DFT results

We ran r²SCAN+rVV10 with HSE06 band edges on the point defect P_S in r-boron monosulfide (R-3m) and found that its number of singly occupied orbitals in the 0 charge state is 1 and its number of singly occupied orbitals in the -1 charge state is 0.00.

When an YHf2N3(10-11) slab (P-3m1) (half a plane of Y termination above N) is calculated with r²SCAN, the work function Φ is 2.54 eV.